DFT results

Crystal & Symmetry & Method & Formation energy [eV/atom] & measured \\
\hline
Sb$_{2}$Te$_{3}$ & Pnma & r2SCAN+rVV10 & 0.06 & Sb2Te3 (rhombohedral, R-3m): formation enthalpy -56.5 kJ/mol (298 K) \\